DFT results

At the PBEsol level, ordered Cd0.5Zn0.5S in #156 (-3% biaxial strain in the (11-20) plane, other dimensions held) shows a mean distance to the nearest neighbour of 2.325 Å, a shortest distance from Cd to its first shell of neighbours of 2.441 Å and a longest distance from Cd to its first shell of neighbours of 2.456 Å.

At the PBE level, a 2D form of SnSe (+2.4% biaxial strain in its plane) shows a mean distance to the nearest neighbour of 2.714 Å, a height between the outermost atoms of 2.744 Å, a shortest distance from Sn to its first shell of neighbours of 2.714 Å and a longest distance from Sn to its first shell of neighbours of 3.397 Å.

At the r2SCAN level, PbCdSe2 in R-3m (on the lattice of PbHgSe2) shows a mean distance to the nearest neighbour of 2.936 Å and a mean distance from the Cd site to its 6 nearest neighbours of 2.888 Å.

According to PBE, In2GaAs2Sb in #164 (-2.4% biaxial strain in the (0001) plane, other dimensions held) has a mean distance to the nearest neighbour of 2.789 Å, a shortest distance from Ga to its first shell of neighbours of 2.692 Å and a longest distance from Ga to its first shell of neighbours of 2.692 Å.

According to PBEsol, NbW2Mo in #47 (+2.25% shear strain between [100] and [001]) has a mean distance to the nearest neighbour of 2.726 Å, a shortest distance from W to its first shell of neighbours of 2.726 Å and a longest distance from W to its first shell of neighbours of 2.784 Å.

At the LDA level, Li2Cl3 in #167 (on the lattice of Ag2Cl3) shows a mean distance to the nearest neighbour of 2.518 Å and a mean distance from the Li site to its 6 nearest neighbours of 2.583 Å.

According to PBEsol, CdHg2Te3 in #44 (-3% biaxial strain in the (010) plane, other dimensions held) has a mean distance to the nearest neighbour of 2.760 Å, a shortest distance from Te to its first shell of neighbours of 2.754 Å and a longest distance from Te to its first shell of neighbours of 2.769 Å.

According to LDA, a 2D form of In3GaSe3S (+2.4% biaxial strain in its plane) has a mean distance to the nearest neighbour of 2.518 Å, a height between the outermost atoms of 5.094 Å, a shortest distance from S to its first shell of neighbours of 2.342 Å and a longest distance from S to its first shell of neighbours of 2.547 Å.

According to r2SCAN, double perovskite Sr2TiMoO6 in #225 (on the lattice of Sr2MnMoO6) has a mean distance to the nearest neighbour of 2.146 Å and a mean distance from the Ti site to its 6 nearest neighbours of 1.981 Å.

According to PBEsol, Al2GaP3 in #9 (+3% biaxial strain in the (001) plane, other dimensions held) has a mean distance to the nearest neighbour of 2.389 Å, a shortest distance from P to its first shell of neighbours of 2.386 Å and a longest distance from P to its first shell of neighbours of 2.423 Å.

According to PBE, rutile TiO2 (on the lattice of MoO2) has a mean distance to the nearest neighbour of 2.025 Å and a mean distance from the Ti site to its 6 nearest neighbours of 2.038 Å.

At the PBEsol level, a 2D form of Nb2MoReSeS7 (+3% biaxial strain in its plane) shows a mean distance to the nearest neighbour of 2.429 Å, a height between the outermost atoms of 3.254 Å, a shortest distance from Re to its first shell of neighbours of 2.368 Å and a longest distance from Re to its first shell of neighbours of 2.496 Å.

At the PBEsol level, Hf4AuCuAl6 in C2/m (+1% biaxial strain in the (001) plane, other dimensions held) shows a mean distance to the nearest neighbour of 2.721 Å, a shortest distance from Al to its first shell of neighbours of 2.517 Å and a longest distance from Al to its first shell of neighbours of 3.120 Å.

At the PBE level, GeSi5N8 in Pm (+3% uniaxial strain along [010], other dimensions held) shows a mean distance to the nearest neighbour of 1.759 Å, a shortest distance from N to its first shell of neighbours of 1.732 Å and a longest distance from N to its first shell of neighbours of 1.856 Å.

At the PBEsol level, InNbC2 in P63mc shows a mean distance to the nearest neighbour of 2.047 Å, a lattice constant a of 3.558 Å and a lattice constant c of 10.94 Å.

According to PBE, InSc2GaN4 in I-4m2 (+1.5% shear strain between [100] and [001]) has a mean distance to the nearest neighbour of 2.171 Å, a shortest distance from In to its first shell of neighbours of 2.265 Å and a longest distance from In to its first shell of neighbours of 2.306 Å.